DFT-PBEsol predicts that the band of the symmetric C-H stretch of CH2 bonded to C and Si (one mode per cell) at the reacting site before the step O-H* + O-Si(nPr)Cl2* → (O)2Si(nPr)Cl* + HCl (earlier: Si(nPr)Cl3 binds at O-H and loses Cl as HCl) on amorphous SiO2 with a surface OH density of 4.1 nm⁻² (1.5 nm² cell) (remark: one small patch, and a learned potential made the glass) has a ⟨d⟩ of the stretching bonds of 1.109 Å. r2SCAN+rVV10 predicts that a surface F atom (bonded to Hf, and to Al of the adsorbate; 0.1 Å above the adsorbate-free surface's top heavy atom; one of 2 alike) beside reacted AlHMe2 (split into CH3Al (on F) and CH4 (with no bond to the surface)) on fluorinated m-HfO2(-111) slab with 18.3 F atoms per nm² of surface (coverage 0.76 per nm²) (remark: the surface is metastable, as it has a lower form; other products may be lower) has a bonded F–Hf distance of 2.15 Å and a bond length between surface F and adsorbate Al of 1.75 Å.